| compound | symmetry | case | theory | result | measured |
|---|---|---|---|---|---|
| Hg2ZnTe3 | Imm2 | +0.75% isotropic strain within the (010) plane | Stillinger-Weber (force field) | lowest optical phonon frequency at Γ (imaginary shown as negative) 47.18 cm-1 | - |
| ordered Si0.5Ge0.5 | P-3m1 | +0.8% isotropic strain within the (11-20) plane | GGA-PBE | calculated E_g 0.0 eV | Si0.5Ge0.5 (alloy, amorphous): optical gap = 1.43 eV (film, hydrogenated a-Si,Ge:H, about 50 at.% Ge, magnetron sputtered, Tauc plot) |